With r²SCAN+rVV10, we obtain for polar orthorhombic (Pca21) HfO₂ with Ba on 6.25% of the cation sites and compensating vacancies on 3.12% of the O sites ((111) film, biaxial strain ε = +2%, one quasi-random cation arrangement in a Hf₃₀Ba₂O₆₂ cell) a V per cation of 34.30 Å^3, a mean polar shift of the anions from ideal fluorite positions of 0.217 angstrom and an in-plane film stress, averaged over the two in-plane directions (tensile > 0) of 3.1 GPa.
Calculations on a dangling bond of As3≡Ga• type near the In₀.₅Ga₀.₅As(110)/Al₂O₃ interface (1.2 Å into the In0.5Ga0.5As from interface 1, the upper (110) face of In0.5Ga0.5As against Al2O3, total charge +1, reaction: Ga-H + H on an anion → bare Ga + H2) with HISS (remark: one path at one site in one model; an end point may not be fully relaxed; the products have a lower arrangement; not checked against measurements) yield an activation energy for the reverse reaction, Ea,r of 0.31 eV and an energy of the final state relative to the initial state of 1.12 eV.
Calculations on a manganese-on-tantalum substitution in anosovite-type tantalum(V) nitride (8f site, 6-fold N coordination, ⟨d⟩ = 2.09 Å) with r²SCAN with HSE06 band edges (remark: a further charge may be stable; this method missed its lab check) yield a highest stable charge state of 1 e.
Calculations on a single Zn adatom on Si(100)-(2×1), with one OH and one H on each dimer, and every OH on the same side of the row with transition-state theory on rev-vdW-DF2 with r²SCAN+rVV10's prefactor (remark: the same calculation in r2SCAN+rVV10 missed its lab check on barriers; the adatom is only metastable, as it can react with the surface; the search for paths was incomplete; a lower route may have been missed; the saddle is unconfirmed; only a scale, as the barrier is under 3 kT) yield a hopping rate per path in the easiest direction at 400 °C of 8.5e+11 s⁻¹.
With optB88-vdW//rev-vdW-DF2, we obtain for the dissociation of adsorbed SiHCl₃ into adsorbed SiHCl₂ and Cl on the Br-covered, Si-terminated TaSi₂(101̄2) surface (7.9 Br nm⁻²) (lateral cell area: 1.53 nm²) (remark: the same calculation in rev-vdW-DF2 missed its lab check on clean surfaces' barriers; the surface itself rearranges; the layer has a lower arrangement that the search missed; the layer rearranges into a higher form than its reference, and a lower one may exist; may include a further rebuilding of the surface; only an estimate, as no saddle converged) a reaction barrier measured from the adsorbed reactant of 2.48 eV.
With HSE06 ΔSCF on r²SCAN+rVV10 geometries, we obtain for an N atom (in C10H26MoN3O; bonded to C and Mo) of the adsorbed product of the step O-Mo(NtBu)2(NMe2)* + H2O → O-Mo(NtBu)(NHtBu)(NMe2)(OH)* (earlier: Mo(NtBu)2(NMe2)2 binds at O-H and loses NMe2 as HNMe2) on hydroxylated α-cristobalite SiO₂(101) (single silanols, 4.9 OH/nm²) (coverage = 0.61/nm2) (remark: its lab check passed, but had no case like this; the product may have lower forms) a N 1s binding energy (referenced to the vacuum level of the adsorbate-free surface, calibrated to one measured line) of 403.96 eV.
With hybrid DFT (HSE06), we obtain for Al_Si near the SiO₂/Al₀.₂₅Ga₀.₇₅N polar-face interfaces (1.3 Å deep in a-SiO₂ on N-face Al₀.₂₅Ga₀.₇₅N (0001̄), interface 2, 1 N + 3 O neighbours) (remark: one site in one model; involves a charge at which the stack's own anions bond to each other; this method missed its lab check) an effective correlation energy U_eff at charge state 0 of 0.05 eV.
With DD-RSH-CAM, we obtain for a sodium-on-tin substitution in inverse spinel zinc orthostannate (P4₁22, tetragonal) (remark: this charge state isn't settled) a distance between Na and its nearest neighbor O in the +3 charge state of 2.19 angstrom, a displacement of Na from the lattice site in charge state +3 of 2.16 angstrom, a distance between Na and its nearest neighbor O in the +1 charge state of 2.11 angstrom, a displacement of Na from the lattice site in charge state +1 of 0.31 angstrom, a distance between Na and its nearest neighbor O in the 0 charge state of 2.15 angstrom and a displacement of Na from the lattice site in charge state 0 of 0.27 angstrom.
With ωB97M-V//ωB97X-D3(BJ), we obtain for the gas-phase dissociation S(NEt2)2⁺ → S(NEt2)⁺ + NEt2 (remark: not checked against measurements) an energy of dissociation at 0 K of 2.47 eV.
With r²SCAN on r²SCAN+rVV10 geometries, we obtain for a surface O atom (bonded to H, and to Si of the adsorbate; accepting an H bond from O, donating an H bond to Cl; 0.9 Å above the adsorbate-free surface's top heavy atom) beside reacted SiMe3Cl (split into C3H10OSi (with OH from the slab, with no bond to the surface) and Cl (on Zn)) on hydroxylated wurtzite ZnO(101̄0) slab with surface densities of 3.0 terminal OH, 3.0 bridging OH and 3.0 H₂O per nm² (coverage = 0.75/nm2) (remark: other products may be lower) a ground-state q_Bader(O) of -1.49 e and a q_Bader(O) with the core hole (hole charge included) of -0.96 e.
With hybrid DFT (HSE06), we obtain for N in place of O near the interface of amorphous SiO₂ atop amorphous InGaZnO₄ in model 2 (6.4 Å into the a-InGaZnO₄ from interface 1) (remark: one site in one model; the glass itself may hold the carrier; includes a wider rearrangement of the stack; an unsure charge correction; this method missed its lab check) a +5/+4 trap level above the valence band edge of amorphous InGaZnO₄ of 0.92 eV.
With PBE0-D3(BJ)/SMD//B3LYP-D4, we obtain for the aqueous cleavage of the Si-H bond of Si(OSiH3)2(SiH3)-H (a cluster model of silicon's native oxide) by HF2⁻ (3 further explicit waters, etchant at 1 mol/L, associative path) (remark: this method missed its lab check; the change with temperature is unreliable) a log10 of the per-bond transition state theory rate in s⁻¹ at 80 °C in 1 M etchant of 2.3.
Calculations on an O atom (in CHO2; bonded to C, and to In of the surface; one of 2 alike) of reacted HCOOH (split into CHO2 (on In) and H (on O)) on uncovered (111) face of In₂O₃ in its bixbyite form (coverage = 0.56/nm2) with HSE06 ΔSCF on r²SCAN+rVV10 geometries (remark: not checked against measurements; other products may be lower) yield an O 1s binding energy shift relative to O bonded to C in gas-phase HCOOH of -1.63 eV.
With HISS, we obtain for a dangling bond of N3≡Ga• type near the GaN(0001)/HfO₂ interface (0.7 Å into the GaN from interface 1, the Ga face, (0001), of GaN against HfO2, total charge 0, reaction: Ga-H + H′2 → Ga-H′ + HH′) (remark: one path at one site in one model; not checked against measurements) an activation energy of the forward reaction of 1.56 eV, an activation energy for the reverse reaction, Ea,r of 1.56 eV and an energy of the final state relative to the initial state of 0.00 eV.
Calculations on the reaction 4 Ru(Me-amd)2(CO)2(g) + 3 SiCl4(g) + 10 H2(g) → Ru4Si3(s) + 8 CH3NCCH2(g) + 4 C2H4(g) + 8 CO(g) + 12 HCl(g) + 8 NH3(g) (Me-amd: N,N'-dimethylacetamidinate) with optB88-vdW//rev-vdW-DF2 (remark: this method missed its lab check, putting depositions too far uphill) yield a reaction energy without zero-point or thermal corrections of 26.09 eV, a ΔrG at 200 °C, pi = 1 bar for every gas of 7.40 eV, a ΔrG at 300 °C, pi = 1 bar for every gas of 3.72 eV and a ΔrG at 400 °C, pi = 1 bar for every gas of 0.08 eV.
Calculations on an In atom (neighbours O at 2.06, 2.08, 2.12, 2.12 and 2.39 Å; nearest metal In at 3.10 Å; 2.15 Å from the defect) at an O vacancy (charge +2; the missing O was bonded to 3 In and 1 Ga; nearest metals In at 2.2 Å, In at 2.3 Å, Ga at 2.4 Å, In at 2.5 Å and In at 3.3 Å) in amorphous InGaZnO_x (In/Ga/Zn molar ratio 2/1/1) with HSE06 ΔSCF on r²SCAN geometries (remark: not checked against measurements; a learned potential made the glass; without the cell's charged background, about 0.2 eV higher per unit of positive charge) yield an In 3d XPS binding energy shift vs. the mean over In atoms in the defect-free film of 0.64 eV.
With transition-state theory on rev-vdW-DF2//r²SCAN+rVV10, we obtain for the reaction O-ZnMe* + H2O → O-Zn(OH)* + CH4 (co-reactant's ligand exchange; following O-H* + ZnMe2 → O-ZnMe* + CH4; the grafted Zn is bonded to two O of the surface) on amorphous InGaZnO₄ surface with 6.9 OH groups per square nanometer (lateral cell size 1.16 nm²) (remark: r2SCAN+rVV10 missed its lab check on barriers; a lower path may exist; one patch of a glass that a learned potential made; the barrier may be largely the molecule's release from another site) a log10 k for the surface reaction of the adsorbed reactant (k in s⁻¹, 300 °C) of 0.7 and a log10 k for the surface reaction of the adsorbed reactant (k in s⁻¹, 400 °C) of 2.4.
With HSE06 ΔSCF on r²SCAN geometries, we obtain for an yttrium–magnesium defect pair (Y_Hf–Mg_Hf) in m-hafnia (charge -1, atom: Mg with 7 O at 2.03 to 2.29 Å, part of the defect) (remark: such values missed their lab check, which had only other elements; the frozen core may make Mg's shifts 10 to 20% too large) a Mg 2p BE shift referenced to the magnesium-on-hafnium defect with charge -2 of 0.51 eV.
With hybrid DFT (HSE06), we obtain for beryllium diffusing interstitially in hafnon (hafnium orthosilicate) (path: the lowest for long-range travel along one line, charge +2) (remark: not checked against measurements) a lowest principal value of the migration dipole tensor, P_saddle − ⟨P_ground⟩ with the ground state averaged over its orientations (positive when it dilates the lattice) of -3.1 eV, an intermediate principal value of the saddle-point elastic dipole tensor relative to the orientation-averaged ground state (positive = expansive) of 0.9 eV and a maximum eigenvalue of the elastic dipole difference P_saddle − ⟨Pgs⟩, with ⟨ ⟩ the average over orientations (positive = expansive) of 4.2 eV.
With PBEsol on HSE06 geometries, we obtain for a hafnium–carbon defect pair (Hf_Zr–C_O) in monoclinic zirconium dioxide (P2₁/c, monoclinic) (charge +1, spin 1/2, on the O site with 3 Zr at a mean 2.09 Å, about C1 symmetry, nucleus: Zr with 7 O at 2.04 to 2.29 Å, 3.15 Å from the atom with the most spin) a quadrupolar coupling constant of ⁹¹Zr of -27.0 MHz and an atomic spin population (Voronoi partitioning) of 0.015 electrons.
Calculations on the gas-phase abstraction GeH4 + F → GeH3 + HF with PBE0-D3(BJ) on a saddle from the learned potential OrbMol-v2 (remark: not checked against measurements; DFT didn't confirm this saddle) yield an electronic energy of the doublet transition state relative to the separated reactants of -4.1 kJ/mol.
Calculations on an H atom (neighbours Zn at 1.58 Å (which has 2 O), Zn at 1.75 Å (3 O); nearest O at 2.57 and 2.84 Å) at an O vacancy holding one H (charge +1; as H on metal; the missing O was bonded to 1 Ga and 3 Zn; nearest metals Zn at 1.7 Å, Zn at 2.1 Å, Ga at 2.7 Å, Zn at 2.7 Å and Ga at 3.5 Å) in amorphous In-Ga-Zn oxide (In:Ga:Zn = 1:3:6) with DFT (r2SCAN) (remark: such values missed their lab check, which had only other elements; a learned potential made the glass) yield a ²H QCC (C_Q) of 0.076 MHz and a ηQ of 0.29.
Calculations on N diffusion along the coincidence interface of Mo(110) with Ti(0001) (matched at 15:14 surface cells, rotated by 0.4°, Ti strained by 1.4% and -0.6%) with DFT (PBEsol) (remark: the same calculation in r2SCAN missed its lab check; an idealized interface; metastable, as the host can rebuild around the defect; a lower structure of the clean boundary exists) yield a relative energy of substitutional N, referenced to the most stable N state there of 2.98 eV.
With ωB97X-D3(BJ), we obtain for the reactant complex of the gas-phase ligand exchange PtH2(CH3)Cp + BH3 → PtH3Cp + BH2CH3 (spin multiplicity 1) a distance between the Pt and C atoms whose bond is broken in the reaction of 2.06 angstrom, a Mayer bond index of the Pt-C bond that the reaction cleaves of 0.92, a distance between the B and H atoms whose bond is broken in the reaction of 1.20 angstrom, a Mayer bond index of the B-H bond that the reaction cleaves of 0.97, a r(Pt–H) for the bond made in the reaction of 2.86 angstrom and a Mayer bond order of the new Pt–H bond made by the reaction of 0.00.